Calculated properties

* 1T-PtSe2, -4.5% biaxial strain in the (0001) plane: LDA+SOC density of electronic states g(E) within roughly 0.2 eV on either side of the Fermi level 0.260 states/eV per atom
* fluorite-type SiO2 (space group Fm-3m, No. 225): LDA lowest optical phonon frequency at Γ (imaginary shown as negative) 297.7 cm-1, direction-averaged optical dielectric constant 4.244, directionally averaged long-wavelength refractive index 2.060, optical birefringence (extraordinary minus ordinary) 0.000; vs experiment: SiO2 (phase not stated): electronic permittivity = 2.3 (from n squared); SiO2 (quartz, P3121): refractive index = 1.544 (at 589 nm, birefringent), size of the birefringence = 0.009 (amethyst quartz)